According to r2SCAN, the Y 3d core level of YB12 [Fm-3m, No. 225] (reference: yttrium, in space group 194) has a XPS binding energy referenced to E_F of 155.65 eV, a core-level shift of -0.15 eV, a ΔBE (initial-state contribution) of -0.91 eV and a final-state relaxation component of ΔBE of 0.77 eV. According to r2SCAN, La6NiGe2S14 [P3, No. 143] (600 K) has an a-axis κ_ph within one 100 nm crystallite of 0.71 W/mK, a b-axis lattice thermal conductivity of a single 100 nm grain of 0.71 W/mK and a c-axis lattice thermal conductivity of a single 100 nm grain of 0.83 W/mK.